DFT results

HSE06-D3(BJ)//r²SCAN+rVV10 predicts that the etch step (*Ge)GeF3 → *GeF + GeF2(g) (GeF2 leaving; once the site has reacted with 2 HF) on (110) surface of germanium with every outermost atom terminated by a single hydrogen atom (lateral cell size: 1.36 nm²) (remark: its k-points omit Γ, so the gap may be too wide) has a calculated energy gap Eg of the thin slab with its surface states prior to the reaction of 2.14 eV, a slab valence band maximum (VBM) including surface states, relative to vacuum, before reaction of -5.64 eV, a vacuum-referenced lowest unoccupied eigenvalue of the slab prior to the step of -3.50 eV and a calculated electronic gap of the thin slab model at the TS geometry, counting surface states of 1.52 eV.
r2SCAN predicts that interstitial antimony (Sb_i) diffusion in cubic BAs (path: the lowest for long-range travel, charge +1) (remark: it may have changed its form; not checked against measurements) has a lowest migration barrier over all orientations under +2% biaxial strain in the (001) plane of 3.268 eV.
optB88-vdW//rev-vdW-DF2 predicts that the reaction of adsorbed ZrF4 with adsorbed AlI2 to adsorbed AlFI2 and adsorbed ZrF3 on Al-terminated D0₂₃-ZrAl3(110) (remark: the same calculation in rev-vdW-DF2 missed its lab check) has an E_act vs. separately adsorbed reactants of 0.83 eV.
rev-vdW-DF2 predicts that the band of the bend of CH bonded to two C (mixed with the C-C stretch of CH bonded to two C; bend of CH bonded to two C and Si; the 4th highest in wavenumber of 7 such; one mode per cell) at the reacting site after the step Si-H* + CoCp2 → Si-C5H5* + CoH(C5H5) on hydrogen-terminated silicon (100)-(2×1) with one hydrogen atom at each end of every dimer (slab model with a cell area of 1.2 nm²) (remark: the product may have lower forms) has a harm. freq. of 953 cm^-1.